Calculated properties

Crystal; System; Method; Remark; Zn 2p BE shift vs. mean Zn BE of the defect-free film [eV]
low-density amorphous InGaZnO4 (5.24 g/cm³); "Zn atom (neighbours O at 1.89, 1.90 and 1.99 Å; nearest metal In at 3.30 Å; 2.07 Å from the defect) at an O vacancy (charge +2; the missing O was bonded to 1 Ga and 2 Zn; nearest metals Zn at 2.1 Å, Zn at 3.1 Å, Zn at 3.3 Å, Zn at 3.4 Å and In at 3.4 Å)"; r2SCAN ΔSCF; "not checked against measurements; a learned potential made the glass; includes a lasting rearrangement of the glass; without the cell's charged background, about 0.2 eV higher per unit of positive charge"; 1.28